{"formula": "NH₃ on (CH₃)₃CN-precovered Mo(321) (3.0 (CH₃)₃CN/nm²)", "case": "slab area 1.67 × 10⁻¹⁴ cm² per cell", "xc": "rev-vdW-DF2", "remark": "this method missed its lab check on clean surfaces; the layer rearranges into a lower form than its reference; the search may have missed a lower arrangement of the layer; the clean surface's cell may differ in width", "adsorption energy penalty vs. the clean surface (positive = weaker binding) [eV]": 0.19}